formula, system, method, remark, result
bare Cu(111) surface, "Ti atom (in C6H18N3Ti; bonded to 3 N, and to 3 Cu of the surface) of the adsorbed product of the step Ti(NMe2)4 → Ti(NMe2)3* + NMe2*, surface coverage 1.14 nm⁻²", r²SCAN+rVV10, the product may have lower forms, bond length Ti-N 1.90 Å; shortest bond length Ti-Cu (to the surface) 2.70 Å; longest bond length Ti-Cu (to the surface) 3.30 Å; height above the adsorbate-free surface's top heavy atom 2.6 Å
gaseous tetrakis(dimethylamido)titanium (Ti(NMe2)4), "Ti atom (bonded to 4 N), in the isolated-molecule limit", r²SCAN+rVV10, -, bond length Ti-N 1.91 Å